Simulation summary

Within r2SCAN+rVV10, the reaction Al(CH3)3(g) → Al(CH3)2* + CH3* (dissociative adsorption; Al(CH3)2 goes to the N atom and CH3 to the In atom) at two top atoms that face each other across a trough (bare In and bare N) on adsorbate-free InN(10-10) (surface supercell of 1.61 nm²) is found to have a d(Al–N) at the TS (bond formed) of 1.87 Å, a d(C–In) at the TS (bond formed) of 2.26 Å, a R(Al-C) in the transition-state geometry, bond broken of 2.40 Å and a lower bound on ν_imag at the transition state of 41 cm-1.